Calculated properties

At the PBE+D3(BJ) level, SnTe2 (space group P-3m1) shows a near-Fermi-level density of states (DOS, window half-width ≈ 0.2 eV) of 0.537 states/eV per atom and a mean Fermi speed of 9.160 10⁵ m/s.
According to PBEsol, BiRuTi2O6 (space group R3, #146) has an atomic volume of 11.3 A^3/atom.
According to LDA, BiSbSe3 (space group R3m) has an atomic volume of 27.1 A^3/atom.
At the PET-OMat-S (machine-learned potential) level, CaBi2 (space group Cmcm) shows a formation energy per atom of -0.51 eV/atom.
According to PBEsol, CuCoPtNi (space group Pmmm) (-0.75% biaxial strain in the (100) plane) has a net spin moment of 0.65 Bohr magnetons per atom.
At the PBE level, PbFe2ZrO6 (space group R3, #146) (+2% axial strain along [0001] at fixed cross-section) shows a mean NN distance of 2.030 Å, a minimum first-shell coordination distance d_min of Fe of 1.928 Å and a first-shell Fe bond distance (max.) of 2.193 Å.
At the SevenNet-l3i5 (machine-learned potential) level, CuFeV2O7 (space group C2, #5) shows a lowest Γ-point phonon frequency excluding acoustic modes (imaginary reported as negative) of -36.76 1/cm.
At the PBE level, Zr2O3S (space group Pmm2, #25) (biaxially strained by -2% in the (001) plane) shows an a of 3.877 Å, a unit cell dimension b of 7.101 Å, a c lattice constant of 7.289 Å, a crystallographic density Dx of 4.344 g/cm^3, a mean NN distance of 2.088 Å and a minimum first-shell coordination distance d_min of S of 2.568 Å.
According to PBE, ordered LiTa0.5Nb0.5O3 (space group R-3, #148) (applied [11-20]–[1-100] shear of +4.5%) has a mean NN distance of 1.987 Å, a minimum first-shell coordination distance d_min of Li of 1.993 Å and a first-shell Li bond distance (max.) of 2.041 Å.
According to LDA, ZrAg (space group R-3m, #166) has a near-Fermi-level density of states (DOS, window half-width ≈ 0.2 eV) of 0.999 states/eV per atom, a mean Fermi speed of 3.875 10⁵ m/s and a ΔE relative to P4/nmm of 207.7 meV/atom.
According to PBE, NaCl-type tin selenide (biaxially strained by -0.8% in the (001) plane) has an energy relative to the unstrained structure of 1.579 meV/atom and a mean in-plane stress (negative in compression) of -1.130 GPa.
According to GW (G₀W₀@PBEsol), ordered CuIn0.5Al0.5O2 (space group P-3m1, #164) has a computed band-gap energy of 1.87 eV.
According to r2SCAN, ordered SrHf0.5Zr0.5O3 (space group P2_1/c, #14) ((001)-plane biaxial strain: +2.4%, cell clamped out of plane) has an energy relative to the unstrained structure of 17.68 meV/atom and a mean in-plane stress (negative in compression) of 8.432 GPa.
According to PET-OMat-S (machine-learned potential), Cd2AsI (space group P3m1) has a lowest Γ-point phonon frequency excluding acoustic modes (imaginary reported as negative) of 34.56 1/cm.
According to PBE, ordered Cs0.5Rb0.5CuHfN2 (space group I-42m, #121) has an atomic volume of 19.4 A^3/atom.
According to PBEsol, La2RuNiO6 (space group P4/mmm) has a computed band-gap energy of 0.00 eV.
According to PBEsol, MnFe6Pt2Pd (space group P4mm) (+1% uniaxial strain along [001]) has a net spin moment of 1.65 Bohr magnetons per atom.
At the r2SCAN level, IrPt (space group R-3m) shows an atomic volume of 14.8 A^3/atom.
According to r2SCAN, VFe2Al (space group Fm-3m) (-1.5% uniaxial strain along [001]) (remark: without LO-TO splitting) has an ω_max(Γ) of 406 1/cm.
At the PBE level, HfSiC2 (space group P6_3mc, #186) shows a formation energy per atom of -0.06 eV/atom.
According to PET-OMAD-S (machine-learned potential), TiSiC2 (space group P6_3mc, #186) has a second-order elastic constant C44 of 49.79 GPa, a polycrystalline Poisson's ratio ν (Hill average) of 0.309, an aggregate compressional wave velocity VP of 8.925 km/s, a transverse sound velocity vt of the polycrystalline aggregate of 4.692 km/s and a Debye characteristic temperature from elastic data of 689.4 K.
According to PBEsol, Cd3S2Se (space group C2/m, #12) (remark: doubtful: the gap is so narrow that the bands may be crossed or inverted) has a computed lowest direct bandgap of 0.178 eV.
According to PBE, ordered In0.5Al0.5P0.5As0.5 (space group R3m, #160) (applied [1-100]–[0001] shear of +4.5%) has a lowest Γ-point phonon frequency excluding acoustic modes (imaginary reported as negative) of 68.34 1/cm.
According to PBE, BiSb (space group P21/m) (-3% uniaxial strain along [001], other dimensions held) has a longitudinal stress in uniaxial tension (+) or compression (−) of -3.204 GPa.
According to PBEsol, WMnB8 (space group P2/m, #10) has a net spin moment of 0.06 Bohr magnetons per atom.
At the r2SCAN level, AuAlSSe (space group Cc, #9) shows a hole effective mass (harmonic mean over directions) of 0.441 m_e.
According to PBEsol, TiPt4Te6Se4 (space group P3m1, #156) has a computed band-gap energy of 0.00 eV.
According to PBEsol, KBi2 (space group Fd-3m, #227) has a formation energy per atom of -0.33 eV/atom.
At the PBE level, KLiZrS3 (space group Cmcm) shows a hole effective mass (harmonic mean over directions) of 0.484 m_e.
At the PBE level, ordered Hf0.5Ti0.5Si0.5Ge0.5 (space group Pmm2, #25) (at 2 GPa) shows a first-shell Hf bond distance (max.) of 3.154 Å and a volumetric strain of -1.804 %.
According to PBE, Dy5Co2Bi (space group I4/mcm, #140) has an a of 7.613 Å and a c lattice constant of 13.78 Å.
According to PET-OMat-S (machine-learned potential), RhCu (space group P-6m2, #187) has a second-order elastic constant C44 of 49.40 GPa, a polycrystalline Poisson's ratio ν (Hill average) of 0.333, an aggregate compressional wave velocity VP of 5.147 km/s, a transverse sound velocity vt of the polycrystalline aggregate of 2.575 km/s and a Debye characteristic temperature from elastic data of 363.8 K.